First-principles data

crystal & space group & method & result \\
\hline
CaRhGe2 & Cmcm & r2SCAN & absorptive part of the interband relative permittivity at 3 eV 7.5; absorptive part of the interband relative permittivity at 5 eV 6.7 \\
SbAs & R-3m & r2SCAN+rVV10 & absorptive part of the interband relative permittivity at 0.5 eV 56; absorptive part of the interband relative permittivity at 0.75 eV 45; absorptive part of the interband relative permittivity at 1 eV 39; absorptive part of the interband relative permittivity at 1.25 eV 38; absorptive part of the interband relative permittivity at 1.5 eV 38; absorptive part of the interband relative permittivity at 2 eV 33 \\
Y3Ni6Si2 & Im-3m & r2SCAN & absorptive part of the interband relative permittivity at 3 eV 12; absorptive part of the interband relative permittivity at 5 eV 6.9 \\
Ni2AuIn & P4/mmm & r2SCAN & absorptive part of the interband relative permittivity at 0.5 eV 43; absorptive part of the interband relative permittivity at 0.75 eV 78; absorptive part of the interband relative permittivity at 1 eV 74; absorptive part of the interband relative permittivity at 1.25 eV 39; absorptive part of the interband relative permittivity at 1.5 eV 24; absorptive part of the interband relative permittivity at 2 eV 16 \\
LaAl3Ge2 & P63/mmc & r2SCAN & absorptive part of the interband relative permittivity at 3 eV 18; absorptive part of the interband relative permittivity at 5 eV 7.2 \\
CuGa12Al6 & R-3 & r2SCAN & absorptive part of the interband relative permittivity at 0.5 eV 229; absorptive part of the interband relative permittivity at 0.75 eV 128; absorptive part of the interband relative permittivity at 1 eV 93; absorptive part of the interband relative permittivity at 1.25 eV 75; absorptive part of the interband relative permittivity at 1.5 eV 51; absorptive part of the interband relative permittivity at 2 eV 29 \\
LaNi2P2 & P4/nmm & r2SCAN & absorptive part of the interband relative permittivity at 0.5 eV 43; absorptive part of the interband relative permittivity at 0.75 eV 45; absorptive part of the interband relative permittivity at 1 eV 28; absorptive part of the interband relative permittivity at 1.25 eV 17; absorptive part of the interband relative permittivity at 1.5 eV 15; absorptive part of the interband relative permittivity at 2 eV 15 \\
Fe2Ga3 & P-3m1 & r2SCAN & absorptive part of the interband relative permittivity at 0.5 eV 34; absorptive part of the interband relative permittivity at 0.75 eV 25; absorptive part of the interband relative permittivity at 1 eV 24; absorptive part of the interband relative permittivity at 1.25 eV 24; absorptive part of the interband relative permittivity at 1.5 eV 26; absorptive part of the interband relative permittivity at 2 eV 20 \\
Ba2Ni5Zn12 & R-3m & r2SCAN & absorptive part of the interband relative permittivity at 0.5 eV 94; absorptive part of the interband relative permittivity at 0.75 eV 52; absorptive part of the interband relative permittivity at 1 eV 33; absorptive part of the interband relative permittivity at 1.25 eV 27; absorptive part of the interband relative permittivity at 1.5 eV 21; absorptive part of the interband relative permittivity at 2 eV 19 \\
Ba2Ag3Sn5 & P-4m2 & r2SCAN & absorptive part of the interband relative permittivity at 3 eV 12; absorptive part of the interband relative permittivity at 5 eV 5.1 \\
TaMo7 & Cmmm & r2SCAN & absorptive part of the interband relative permittivity at 0.5 eV 29; absorptive part of the interband relative permittivity at 0.75 eV 24; absorptive part of the interband relative permittivity at 1 eV 26; absorptive part of the interband relative permittivity at 1.25 eV 31; absorptive part of the interband relative permittivity at 1.5 eV 33; absorptive part of the interband relative permittivity at 2 eV 29 \\
PtInGa2 & Cmcm & r2SCAN & absorptive part of the interband relative permittivity at 0.5 eV 36; absorptive part of the interband relative permittivity at 0.75 eV 34; absorptive part of the interband relative permittivity at 1 eV 46; absorptive part of the interband relative permittivity at 1.25 eV 39; absorptive part of the interband relative permittivity at 1.5 eV 40; absorptive part of the interband relative permittivity at 2 eV 39 \\
La2Pd9Al16 & Immm & r2SCAN & absorptive part of the interband relative permittivity at 3 eV 13; absorptive part of the interband relative permittivity at 5 eV 6.5 \\
V6GaAl & Pm-3 & r2SCAN & absorptive part of the interband relative permittivity at 3 eV 19; absorptive part of the interband relative permittivity at 5 eV 9.9 \\
YPt7Sn2Ge2 & I4/mmm & r2SCAN & absorptive part of the interband relative permittivity at 0.5 eV 85; absorptive part of the interband relative permittivity at 0.75 eV 68; absorptive part of the interband relative permittivity at 1 eV 39; absorptive part of the interband relative permittivity at 1.25 eV 26; absorptive part of the interband relative permittivity at 1.5 eV 20; absorptive part of the interband relative permittivity at 2 eV 20 \\
MgTiPd6 & P4/mmm & r2SCAN & absorptive part of the interband relative permittivity at 0.5 eV 30; absorptive part of the interband relative permittivity at 0.75 eV 21; absorptive part of the interband relative permittivity at 1 eV 19; absorptive part of the interband relative permittivity at 1.25 eV 27; absorptive part of the interband relative permittivity at 1.5 eV 40; absorptive part of the interband relative permittivity at 2 eV 41 \\
CaNiAs & P-6m2 & r2SCAN & absorptive part of the interband relative permittivity at 3 eV 4.4; absorptive part of the interband relative permittivity at 5 eV 5.7 \\
Mg4Ni5Bi4 & R3m & r2SCAN & absorptive part of the interband relative permittivity at 0.5 eV 56; absorptive part of the interband relative permittivity at 0.75 eV 34; absorptive part of the interband relative permittivity at 1 eV 18; absorptive part of the interband relative permittivity at 1.25 eV 11; absorptive part of the interband relative permittivity at 1.5 eV 9.9; absorptive part of the interband relative permittivity at 2 eV 9.6 \\
NiSbTe & Pmn21 & r2SCAN & absorptive part of the interband relative permittivity at 0.5 eV 58; absorptive part of the interband relative permittivity at 0.75 eV 24; absorptive part of the interband relative permittivity at 1 eV 21; absorptive part of the interband relative permittivity at 1.25 eV 22; absorptive part of the interband relative permittivity at 1.5 eV 26; absorptive part of the interband relative permittivity at 2 eV 25 \\
YAsS & I4/mmm & r2SCAN & absorptive part of the interband relative permittivity at 0.5 eV 0.29; absorptive part of the interband relative permittivity at 0.75 eV 0.51; absorptive part of the interband relative permittivity at 1 eV 4.4; absorptive part of the interband relative permittivity at 1.25 eV 12; absorptive part of the interband relative permittivity at 1.5 eV 6.0; absorptive part of the interband relative permittivity at 2 eV 3.3 \\
NiIr4Ga5 & P4/mmm & r2SCAN & absorptive part of the interband relative permittivity at 3 eV 13; absorptive part of the interband relative permittivity at 5 eV 7.6 \\
Ni5Al3 & Pbam & r2SCAN & absorptive part of the interband relative permittivity at 0.5 eV 67; absorptive part of the interband relative permittivity at 0.75 eV 72; absorptive part of the interband relative permittivity at 1 eV 49; absorptive part of the interband relative permittivity at 1.25 eV 39; absorptive part of the interband relative permittivity at 1.5 eV 26; absorptive part of the interband relative permittivity at 2 eV 18 \\
Ca3Pd2Ga7 & R-3m & r2SCAN & absorptive part of the interband relative permittivity at 0.5 eV 96; absorptive part of the interband relative permittivity at 0.75 eV 67; absorptive part of the interband relative permittivity at 1 eV 44; absorptive part of the interband relative permittivity at 1.25 eV 30; absorptive part of the interband relative permittivity at 1.5 eV 19; absorptive part of the interband relative permittivity at 2 eV 13 \\
Mn3Pd4Al & I4/mmm & r2SCAN & absorptive part of the interband relative permittivity at 0.5 eV 53; absorptive part of the interband relative permittivity at 0.75 eV 47; absorptive part of the interband relative permittivity at 1 eV 34; absorptive part of the interband relative permittivity at 1.25 eV 29; absorptive part of the interband relative permittivity at 1.5 eV 28; absorptive part of the interband relative permittivity at 2 eV 21 \\
BaCu2Sn2 & C2/m & r2SCAN & absorptive part of the interband relative permittivity at 3 eV 13; absorptive part of the interband relative permittivity at 5 eV 6.5 \\
ZrCu4Al2 & P21/m & r2SCAN & absorptive part of the interband relative permittivity at 0.5 eV 87; absorptive part of the interband relative permittivity at 0.75 eV 57; absorptive part of the interband relative permittivity at 1 eV 38; absorptive part of the interband relative permittivity at 1.25 eV 29; absorptive part of the interband relative permittivity at 1.5 eV 26; absorptive part of the interband relative permittivity at 2 eV 19 \\
Ti5Sn3N & P63/mcm & r2SCAN & absorptive part of the interband relative permittivity at 3 eV 13; absorptive part of the interband relative permittivity at 5 eV 10 \\
Cu2ZrGa & Fm-3m & r2SCAN & absorptive part of the interband relative permittivity at 0.5 eV 0.18; absorptive part of the interband relative permittivity at 0.75 eV 2.2; absorptive part of the interband relative permittivity at 1 eV 6.8; absorptive part of the interband relative permittivity at 1.25 eV 11; absorptive part of the interband relative permittivity at 1.5 eV 13; absorptive part of the interband relative permittivity at 2 eV 18 \\
Hf2ZrNiCu2Ga3 & Amm2 & r2SCAN & absorptive part of the interband relative permittivity at 3 eV 15; absorptive part of the interband relative permittivity at 5 eV 11 \\
NbMnNi6 & P4/mmm & r2SCAN & absorptive part of the interband relative permittivity at 3 eV 21; absorptive part of the interband relative permittivity at 5 eV 7.1 \\
CaTaIr & P4/nmm & r2SCAN & absorptive part of the interband relative permittivity at 3 eV 6.1; absorptive part of the interband relative permittivity at 5 eV 9.2 \\
La2WN3 & Immm & r2SCAN & absorptive part of the interband relative permittivity at 3 eV 6.7; absorptive part of the interband relative permittivity at 5 eV 6.9 \\